Calculated properties

* Rb2BeSe2 (Ibam): r2SCAN+rVV10 shifted to the HSE06 gap static refractive index n(0) 2.01, high-frequency relative permittivity 4.04, 589 nm refractive index 2.09, optical birefringence (λ → ∞) 0.064, Δn(589 nm) 0.072, Abbe number (νd) 18
* AgHg₂InS₄ (silver mercury indium sulfide) (I-42m, no. 121): r2SCAN+rVV10 shifted to the HSE06 gap static refractive index n(0) 2.75, high-frequency relative permittivity 7.58, 589 nm refractive index 2.74, optical birefringence (λ → ∞) 0.020, Δn(589 nm) 0.067, direct absorption onset at α = 1 μm⁻¹ 0.94 eV
* ClO₈Pb₂Se₂V (P2₁, no. 4): r2SCAN shifted to the HSE06 gap static refractive index n(0) 2.14, high-frequency relative permittivity 4.59, 589 nm refractive index 2.23, optical birefringence (λ → ∞) 0.139, Δn(589 nm) 0.161, direct absorption onset at α = 1 μm⁻¹ 3.06 eV
* ordered LaI₁.₅Cl₁.₅ (P-6, no. 174): r2SCAN+rVV10 shifted to the HSE06 gap static refractive index n(0) 2.13, high-frequency relative permittivity 4.55, 589 nm refractive index 2.21, optical birefringence (λ → ∞) 0.016, Δn(589 nm) 0.016, Abbe number (νd) 20
* CaCoCmO₄ (I4mm, no. 107): r2SCAN+U shifted to the HSE06 gap static refractive index n(0) 2.26, high-frequency relative permittivity 5.09, 589 nm refractive index 2.36, optical birefringence (λ → ∞) 0.050, Δn(589 nm) 0.037, direct absorption onset at α = 1 μm⁻¹ 3.04 eV
* K₂Ca₃F₈ (potassium calcium fluoride) (C2/m, no. 12): r2SCAN shifted to the HSE06 gap static refractive index n(0) 1.37, high-frequency relative permittivity 1.87, 589 nm refractive index 1.37, optical birefringence (λ → ∞) 0.016, Δn(589 nm) 0.016, Abbe number (νd) 97
* CuMnIrO6 (C2/c): r2SCAN+U shifted to the HSE06 gap static refractive index n(0) 3.80, high-frequency relative permittivity 14.4, 589 nm refractive index 4.17, optical birefringence (λ → ∞) 0.368, Δn(589 nm) 0.948, direct absorption onset at α = 1 μm⁻¹ 1.50 eV
* Lu3TaO7 (C2221): r2SCAN shifted to the HSE06 gap static refractive index n(0) 2.02, high-frequency relative permittivity 4.06, 589 nm refractive index 2.05, optical birefringence (λ → ∞) 0.060, Δn(589 nm) 0.066, Abbe number (νd) 43
* LiV(HPO4)2 (P21212): r2SCAN+U shifted to the HSE06 gap static refractive index n(0) 1.67, high-frequency relative permittivity 2.78, 589 nm refractive index 1.69, optical birefringence (λ → ∞) 0.102, Δn(589 nm) 0.113, Abbe number (νd) 41
* BeThN₂ (beryllium thorium nitride) (Cmcm, no. 63): r2SCAN shifted to the HSE06 gap static refractive index n(0) 2.68, high-frequency relative permittivity 7.19, 589 nm refractive index 2.84, optical birefringence (λ → ∞) 0.169, Δn(589 nm) 0.189, direct absorption onset at α = 1 μm⁻¹ 2.53 eV
* MgInBr₃ (magnesium indium bromide) (Pnma, no. 62): r2SCAN+rVV10 shifted to the HSE06 gap static refractive index n(0) 2.14, high-frequency relative permittivity 4.59, 589 nm refractive index 2.26, optical birefringence (λ → ∞) 0.052, Δn(589 nm) 0.098, direct absorption onset at α = 1 μm⁻¹ 2.88 eV
* BrCl₃HgRb₂ (Immm, no. 71): r2SCAN+rVV10 shifted to the HSE06 gap static refractive index n(0) 1.79, high-frequency relative permittivity 3.20, 589 nm refractive index 1.85, optical birefringence (λ → ∞) 0.077, Δn(589 nm) 0.108, direct absorption onset at α = 1 μm⁻¹ 3.63 eV
* F₃Na₃O₃W (R3, no. 146): r2SCAN shifted to the HSE06 gap static refractive index n(0) 1.64, high-frequency relative permittivity 2.68, 589 nm refractive index 1.66, optical birefringence (λ → ∞) 0.142, Δn(589 nm) 0.155, Abbe number (νd) 40
* In2Cr2TiS6 (C2/m): r2SCAN shifted to the HSE06 gap static refractive index n(0) 3.47, high-frequency relative permittivity 12.0, 589 nm refractive index 4.27, optical birefringence (λ → ∞) 0.184, Δn(589 nm) 0.577, direct absorption onset at α = 1 μm⁻¹ 1.08 eV
* Li3AgU2Te6 (C2/m): r2SCAN+rVV10 shifted to the HSE06 gap static refractive index n(0) 3.26, high-frequency relative permittivity 10.6, 589 nm refractive index 2.84, optical birefringence (λ → ∞) 0.783, Δn(589 nm) 0.581, direct absorption onset at α = 1 μm⁻¹ 1.35 eV
* BrCl₂Gd (C2/m, no. 12): r2SCAN+rVV10 shifted to the HSE06 gap static refractive index n(0) 1.74, high-frequency relative permittivity 3.03, 589 nm refractive index 1.77, optical birefringence (λ → ∞) 0.046, Δn(589 nm) 0.051, Abbe number (νd) 41
* BaBe₂O₈P₂ (P-3m1, no. 164): r2SCAN shifted to the HSE06 gap static refractive index n(0) 1.59, high-frequency relative permittivity 2.52, 589 nm refractive index 1.60, optical birefringence (λ → ∞) 0.013, Δn(589 nm) 0.013, Abbe number (νd) 85; vs measured: BaBe2O8P2 (minjiangite, P6/mmm): refractive index 1.587 (single crystal, at 589 nm, in the basal plane)
* K₂PmDySe₄ (potassium promethium dysprosium selenide) (P2/m, no. 10): r2SCAN+rVV10 shifted to the HSE06 gap static refractive index n(0) 2.29, high-frequency relative permittivity 5.26, 589 nm refractive index 2.45, optical birefringence (λ → ∞) 0.135, Δn(589 nm) 0.188, direct absorption onset at α = 1 μm⁻¹ 3.31 eV
* CaMg4S5 (C2/m): r2SCAN shifted to the HSE06 gap static refractive index n(0) 2.22, high-frequency relative permittivity 4.92, 589 nm refractive index 2.29, optical birefringence (λ → ∞) 0.005, Δn(589 nm) 0.005, Abbe number (νd) 24
* C₁₆H₂₀CaO₁₂P₂ (P-1, no. 2): r2SCAN+rVV10 shifted to the HSE06 gap static refractive index n(0) 1.70, high-frequency relative permittivity 2.90, 589 nm refractive index 1.74, optical birefringence (λ → ∞) 0.286, Δn(589 nm) 0.328, Abbe number (νd) 25
* Ag₄CuF₆ (silver copper fluoride) (P4/mnc, no. 128): r2SCAN shifted to the HSE06 gap static refractive index n(0) 1.79, high-frequency relative permittivity 3.20, 589 nm refractive index 1.83, optical birefringence (λ → ∞) 0.006, Δn(589 nm) 0.013, direct absorption onset at α = 1 μm⁻¹ 3.11 eV
* Na2Mg(H2P2O7)2·4H2O (P21/m): r2SCAN+rVV10 shifted to the HSE06 gap static refractive index n(0) 1.50, high-frequency relative permittivity 2.24, 589 nm refractive index 1.51, optical birefringence (λ → ∞) 0.040, Δn(589 nm) 0.041, Abbe number (νd) 89
* MnSnVF₆ (manganese tin vanadium fluoride) (P-31c, no. 163): r2SCAN+U shifted to the HSE06 gap static refractive index n(0) 1.67, high-frequency relative permittivity 2.79, 589 nm refractive index 1.71, optical birefringence (λ → ∞) 0.010, Δn(589 nm) 0.012, Abbe number (νd) 23
* Na3HoBr6 (R3): r2SCAN+rVV10 shifted to the HSE06 gap static refractive index n(0) 1.75, high-frequency relative permittivity 3.07, 589 nm refractive index 1.78, optical birefringence (λ → ∞) 0.001, Δn(589 nm) 0.002, Abbe number (νd) 32
* C7H8N2O8 (P-1): r2SCAN+rVV10 shifted to the HSE06 gap static refractive index n(0) 1.71, high-frequency relative permittivity 2.94, 589 nm refractive index 1.75, optical birefringence (λ → ∞) 0.349, Δn(589 nm) 0.391, Abbe number (νd) 26
* C8H7ClO (P212121): r2SCAN+rVV10 shifted to the HSE06 gap static refractive index n(0) 1.77, high-frequency relative permittivity 3.13, 589 nm refractive index 1.82, optical birefringence (λ → ∞) 0.332, Δn(589 nm) 0.380, Abbe number (νd) 22
* K3UI2Br6 (C2/m): r2SCAN+U shifted to the HSE06 gap static refractive index n(0) 1.97, high-frequency relative permittivity 3.89, 589 nm refractive index 1.32, optical birefringence (λ → ∞) 0.257, Δn(589 nm) 0.707, direct absorption onset at α = 1 μm⁻¹ 1.55 eV
* CoGaO₃ (cobalt gallium oxide) (R-3, no. 148): r2SCAN+U shifted to the HSE06 gap static refractive index n(0) 2.24, high-frequency relative permittivity 5.03, 589 nm refractive index 2.32, optical birefringence (λ → ∞) 0.014, Δn(589 nm) 0.011, Abbe number (νd) 20
* uvarovite (Ca₃Cr₂O₁₂Si₃): r2SCAN+U shifted to the HSE06 gap static refractive index n(0) 1.80, high-frequency relative permittivity 3.26, 589 nm refractive index 1.83, Abbe number (νd) 52, direct absorption onset at α = 1 μm⁻¹ 5.44 eV, computed optical absorption onset relative to Eg 0.08 eV; vs measured: refractive index 1.87 (uvarovite, at 589 nm, natural gem)
* SrMo2O5(SeO3)2 (P-1): r2SCAN+rVV10 shifted to the HSE06 gap static refractive index n(0) 2.06, high-frequency relative permittivity 4.24, 589 nm refractive index 2.13, optical birefringence (λ → ∞) 0.172, Δn(589 nm) 0.204, Abbe number (νd) 20
* BiCsGeS₄ (P2₁/c, no. 14): r2SCAN+rVV10 shifted to the HSE06 gap static refractive index n(0) 2.47, high-frequency relative permittivity 6.12, 589 nm refractive index 2.66, optical birefringence (λ → ∞) 0.124, Δn(589 nm) 0.180, Abbe number (νd) 9.4
* AgCu₂MgO₁₀Se₂ (P1, no. 1): r2SCAN shifted to the HSE06 gap static refractive index n(0) 2.15, high-frequency relative permittivity 4.63, 589 nm refractive index 2.22, optical birefringence (λ → ∞) 0.648, Δn(589 nm) 0.601, direct absorption onset at α = 1 μm⁻¹ 1.79 eV